DFT results

reaction CuCl(PH3)(g) → Cu(PH3)(g) + Cl(g) by PBE0-D3(BJ)//ωB97X-D3(BJ) (remark: not checked against measurements) → BDE(0 K) 4.90 eV
BAs (F-43m), in tension along [110], other stresses relaxed by r²SCAN → true stress σ at a tensile strain of 30% 32.4 GPa
amorphous SiO2 surface with OH at an areal density of 4.1 nm⁻², C atom (in C2F3O2; bonded to 3 F and C) of the adsorbed product of the step OH* + CF3COOH → O2CCF3* + H2O, surface concentration Γ = 0.69 nm⁻² by r²SCAN+rVV10 (remark: one small patch, and a learned potential made the glass; the surface is metastable, as it has a lower form; the product may have lower forms) → distance from C to its nearest bonded F neighbour 1.32 Å, longest C–F bond length 1.34 Å, d_C-C 1.55 Å, height relative to the topmost heavy atom of the surface before adsorption 0.8 Å
InGaZnO4 (P2/m), gallium-on-zinc antisite defect paired with a vacancy on the oxygen sublattice, cation-ordered model, O sublattice site surrounded by 3 In + 1 Zn at 2.12 Å on average, spin moment 1 μB at charge +2 and 0 μB at charge +1, higher-energy local minimum at charge +1 by r²SCAN + one-dimensional multiphonon theory with HSE06 coupling (remark: one charge is never the lowest (negative U); the pair isn't bound at some charges; one vibration describes it poorly; from an extrapolated curve; near or past the s-wave limit, so it only shows fast capture; such values missed their lab check badly, and real capture can be far faster) → electron-capture cross section of the +2 charge state at 300 K, direct multiphonon process 9.1e-12 cm²
diamond cubic Si (Fd-3m), antimony at a substitutional site paired with carbon at an interstitial site, charge 0, spin 1/2, about Cs symmetry, nucleus: Si with 4 Si at 2.34 to 2.36 Å, 5.69 Å from the atom with the most spin, mean of 2 alike by PBEsol on HSE06 geometries → net spin within the atom's Voronoi cell 0.011 electrons
single-layer GeS with the SnS-type structure, at +2% strain along the armchair axis with the other axis held, uniform polarization reversal at fixed lattice by r²SCAN (remark: not checked against measurements) → ferroelectric switching barrier 751.26 meV per 4-atom cell
a-In–Ga–Zn–O with cation ratio In:Ga:Zn = 10:1:1, Zn atom (bonded to 5 O at 2.02 to 2.25 Å), defect-free, melt-quenched sample 3 by r²SCAN with semicore states (remark: such values missed their lab check; a learned potential made the glass) → ⁶⁷Zn C_Q 13.3 MHz
anatase TiO2 with 2 W for Ti and 1 Ti vacancy in 8 formula units, lowest arrangement found, stress-free, space group P2 by HSE06 on r²SCAN+rVV10 geometries (remark: not checked against measurements) → theoretical band gap 3.23 eV
gaseous InH2Cl⁺, doublet, cation of: chlorodihydridoindium by ωB97X-D3(BJ) → minimum In–H distance between central atom and ligand 1.651 Å, maximum centre-to-ligand In–H distance 2.402 Å, In–Cl interatomic distance 2.207 Å, θ_min(Cl–In–H) 90 deg, max. bond angle Cl-In-H 173 deg, H–In–H valence angle 98 deg
gaseous tetramethoxysilane (Si(OMe)4), O atom (bonded to C and Si; one of 4 alike), isolated molecular species by PBEsol ΔSCF on r²SCAN+rVV10 geometries → oxygen 1s ionisation energy referred to the vacuum level and calibrated against one measured line 538.11 eV, ΔBE(O 1s) vs. gas-phase H2O (reference O bonded to 2 H) -1.79 eV
SiCl4 adsorbed on W(110), with half a layer of O in threefold hollows (2×1), coverage 0.88 per nm², intact by r²SCAN+rVV10 (remark: not checked against measurements; at best metastable, as a reacted form is lower in r2SCAN+rVV10) → binding energy to the surface (negative if bound) -0.52 eV
gaseous Hf(SMe)4, name: tetrakis(methanethiolato)hafnium by binary-encounter-Bethe (BEB) theory on Hartree-Fock orbitals with an ωB97M-V threshold (remark: not checked against measurements; Hartree-Fock's electronic state may differ from DFT's) → total electron ionization (EI) cross-section maximum 30.1 Å², energy of the electron-impact ionisation cross-section maximum 66 eV
Lu2Ir3Si5 (Ibam), crystal structure from r2SCAN, cell edges c, a, b in order of increasing length by HSE → mean Fermi velocity v_F 4.59 ×10⁵ m/s
3C-SiC (F-43m) containing 3.0×10²¹ cm⁻³ of substitutional Te_C (6.25% of the C sublattice), regularly spaced neutral dopants, constrained to the pristine r2SCAN cell, no SO coupling by r²SCAN (remark: the same calculation in HSE06 missed its lab check; the Fermi level is uncertain) → E_F − E_V 2.160 eV
gas-phase formation of RhH(PF3)2 and SiHCl3 from RhCl(PF3)2 and SiH2Cl2 via ligand exchange by r²SCAN-D4//ωB97X-D3(BJ) (remark: not checked against measurements) → singlet TS enthalpy at 298 K with respect to the isolated reactants (step 1 of 2) -59.8 kJ/mol
antipolar Pbca Hf0.5Zr0.5O2 co-doped with 12.5% Y and 6.25% Ti on the cation sublattice and charge-compensated by 3.12% vacancies on the O sublattice, stress-free, Hf13Zr13Y4Ti2O62 SQS supercell, one configuration by r²SCAN+rVV10 → ECN of Ti 5.2, mean bond distance of Ti to its bonded neighbours 1.939 Å, ECN of O 3.3, mean bond distance of O to its bonded neighbours 2.125 Å
a-HfO2 slab with 6.7 surface OH per nm², reaction C3H7O* + H* → iPrOH at a full inhibitor layer of isopropanol (bound by iPrOH + OH* → C3H7O* + H2O; 5.0 per nm²), 1.19 nm² supercell by HSE06-D3(BJ)//r²SCAN+rVV10 (remark: r2SCAN+rVV10 missed its lab check on layers' densities and losses; one patch of a glass that a learned potential made) → ΔE‡ 0.57 eV, reaction energy excluding product desorption 0.18 eV, energy change of reaction, with the gaseous product released from the surface 1.14 eV, byproduct desorption energy, E_des 0.96 eV
HfSiO4 (I41/amd), vacancy of Si, net spin 2 μB at charge -2 and 1 μB at charge -3 by HSE (remark: one charge is never the lowest (negative U); the spin is unsure; such energies were too low in their lab check) → vertical transition energy for radiative electron capture, initial charge state -2 3.04 eV, vertical optical transition energy for electron ionization at q = -3 5.95 eV, vertical optical emission energy, defect to valence band, charge -3 before capture 1.29 eV, vertical absorption energy for exciting a valence band electron to the defect at charge -2 4.21 eV
gas-phase ion-pair formation e⁻ + SiMe3(NHMe) → SiMe3⁻ + NHMe⁺ (rearranged) + e⁻ by r²SCAN-D4//ωB97X-D3(BJ) (remark: not checked against measurements) → 0 K thermochemical threshold energy 9.51 eV
SiH3CH2CHCH2 on a NiSi(010) surface terminated by both Ni and Si atoms (indexed with b < a < c) by optB88-vdW//rev-vdW-DF2 (remark: the same calculation in rev-vdW-DF2 missed its lab check) → ΔE_ads (negative for stable adsorption) -2.50 eV, formation energy referenced to gas-phase CH4, SiH4 and H2 0.50 eV
C15 LaNi2 (Fd-3m), r2SCAN structure by LAK + Boltzmann transport with a constant relaxation time (remark: the same calculation in r2SCAN missed its lab check on Hall coefficients for a constant mean free path) → 295 K ordinary Hall coeff. (low field, − for electrons, + for holes) 2.63 ×10⁻¹⁰ m³/C
N substituting for O together with added F near the amorphous SiO2/amorphous InGaZnO4 interface (structural model 2), 3.5 Å from interface 1 on the amorphous InGaZnO4 side by HSE (remark: one site in one model) → net spin moment of the cell at charge -1 1 Bohr magnetons, Hirshfeld spin population of the most spin-polarized atom, N, charge state -1 0.68 Bohr magnetons
gas-phase dissociative electron attachment e⁻ + BEt2Cl → BEtCl + C2H5⁻ by PBE0-D3(BJ)//ωB97X-D3(BJ) (remark: not checked against measurements) → 0 K thermochemical threshold energy 4.56 eV
BH3* + Cl* → BH2* + HCl* on Rh(111) by harmonic transition-state theory on rev-vdW-DF2 (remark: this method missed its lab check on barriers; probably too high; only an estimate, as no saddle converged) → log10 k_fwd (s⁻¹ per site, unit coverages) at 200 °C -1.0, log10 k_fwd (s⁻¹ per site, unit coverages) at 300 °C 2.0, log10 k_fwd (s⁻¹ per site, unit coverages) at 400 °C 4.1, base-10 logarithm of the per-site reverse rate constant in s⁻¹ at 300 °C and unit coverages 11.5
diamond (C), chlorine at a substitutional site, q = -1, S = 2/2, without phonon–carrier scattering, n_def = 1×10²⁰ cm⁻³ by r²SCAN + T-matrix and Boltzmann transport (remark: this method missed its lab check on dopants that give free carriers; leaves out scattering by the defect's spin or reorientation) → lattice thermal conductivity κ_L at 300 K in the mass-only approximation for defect scattering 876 W/m·K, lattice thermal conductivity κ_L at 300 K including only the force-constant perturbation of the defect 691 W/m·K
anatase (TiO2), vacancy on the titanium sublattice paired with hydrogen at an interstitial site, charge -3, C1 symmetry, local vibrational mode: the 2nd highest of 2, a bend or wag of H across its bond to O by RPBE at r²SCAN's lattice → harmonic vibrational wavenumber 998 cm^-1
reaction cyclo[CH(Si)CHCHCHCH]* → (Cp)* + Si* on Si-terminated ZrSi2(021) (axes c < a < b) by r²SCAN+rVV10//rev-vdW-DF2 (remark: not checked against measurements) → Δ_rE for separately adsorbed species -0.22 eV
cuprite Cu2O, silver substitutional on copper by HSE → only stable charge state q 0.00 e
O interstitial in amorphous In-Ga-Zn-O (In:Ga:Zn = 3:2:1), at a site where it rests at charge 0 as a peroxide ion, with O bonded to Ga at 1.93 Å, In at 2.28 Å, and O bonded to In at 2.25 Å by r²SCAN (remark: a learned potential made the glass; not checked against measurements, and a related check on crystals missed; a single hole may be bound too weakly; one site in one model; includes a lasting rearrangement of the glass; a lower form of another sort isn't counted) → effective two-electron correlation energy (U_eff) -1.41 eV
Ge-doped m-ZrO2 (P21/c), 6.25 cat% Ge, +1% biaxial strain relative to the polar phase's (001) plane, lowest-energy orientation for this phase, one Zr30Ge2O64 SQS cell by r²SCAN+rVV10 → Z*(Ge), mean 4.47 e, Z*(Zr), mean 5.29 e, Z*(O), mean -2.62 e
two-atom system of uncharged Pd and Hg in free space, lowest state found, impact parameter b = 0, vs. E_cm by scalar-relativistic ωB97M-V (remark: not checked against measurements) → distance of closest approach r_0 at E = 1000 eV 0.750 Å, distance of closest approach r_0 at E = 3000 eV 0.551 Å
β-Si3N4(0001) with 6.0 NH2 and 6.0 NH per nm², band of the C-H stretch of CH3 bonded to N (the higher in wavenumber of 2 such; 2 modes per cell) at the reacting site after the step N-H* + SiMe2(NMe2)2 → N-SiMe2(NMe2)* + HNMe2, 1.5 nm² cell by r²SCAN+rVV10 (remark: not checked against measurements; the product may have lower forms) → I_IR per cell (E ⊥ surface) 6.6 km/mol